DFT results

Crystal  Symmetry  Method  Number of electrons in occupied 5d states per Ir atom  Mean energy of the filled iridium 5d states measured from the Fermi level [eV]  Number of electrons in occupied 4d states per Ag atom  Mean energy of the filled silver 4d states measured from the Fermi level [eV]
Mg4IrAg3  P4/mmm, no. 123  r2SCAN  8.7  -2.16  9.9  -5.37